DFT results

Q: What does PBEsol give for a substitutional nitrogen impurity at the sulfur site in NbSnS₂ [P6₃/mmc] (1 of 16 replaced)?
A: The ΔE_sub is 1.32 eV.

Task: estimate the r2SCAN result for a neutral tellurium antisite on the antimony site (next to 6 Te) in a sheet of Bi₂Sb₂SeTe₅ (20-atom supercell, referenced to the pure elements) (remark: doubtful: it includes the strain energy of another functional's geometry).
Answer: E_f 1.18 eV

Q: What does r2SCAN give for Ti₂IrNiSi₂ [P2₁/m]?
A: The volume per atom is 13.7 A^3/atom.

Task: estimate the PBEsol+D3(BJ) result for a neutral vacant oxygen site in MgZnO₂ [R3̄m] (64-atom supercell, referenced to the pure elements) (remark: doubtful: it includes the strain energy of another functional's geometry).
Answer: E_f 5.36 eV